Computed values

When a Zn atom (bonded to 4 O at 1.91 to 1.99 Å) in low-density a-InGaZnO₄ model with ρ = 4.75 g·cm⁻³ (non-defective cell, melt-quench realization 3) is calculated with r2SCAN (remark: such values missed their lab check; a learned potential made the glass; the sign means little, as η is near 1), the nuclear quadrupole coupling constant C_Q of ⁶⁷Zn is 21.9 MHz and the electric field gradient asymmetry parameter is 0.91.